With r2SCAN, we obtain for Mg2RhAu3 [Pm] a formation energy of -0.37 eV per atom.
With r2SCAN, we obtain for HfMnGa [P63/mmc] a formation energy of -0.40 eV per atom.
With r2SCAN, we obtain for CuZnGaF6 [P-31c] a formation energy of -2.34 eV per atom.
Calculations on Y2GaSi2 [Immm] with r2SCAN yield a formation energy of -0.75 eV per atom.
Calculations on Ca6As2PN [P21/c] with r²SCAN+rVV10 yield a formation energy of -1.29 eV per atom.
With r2SCAN, we obtain for ternary skutterudite Co2Ge3Se3 a formation energy of -0.32 eV per atom.
With r²SCAN+U+rVV10, we obtain for Cs2GaVCl6 [Fm-3m] a formation energy of -1.74 eV per atom.
With r2SCAN, we obtain for MoNi12Al3 [P4/mmm] a formation energy of -0.33 eV per atom.
With r2SCAN, we obtain for LaPt2GaSi [P4/nmm] a formation energy of -1.15 eV per atom.
Calculations on PaMnFeP2 [I-4m2] with r2SCAN yield a formation energy of -0.82 eV per atom.
With r2SCAN, we obtain for Ba2RhIrIn4 [Amm2] a formation energy of -0.55 eV per atom.
With r²SCAN+rVV10, we obtain for Ba6In2OF [Fm-3m] a formation energy of -1.48 eV per atom.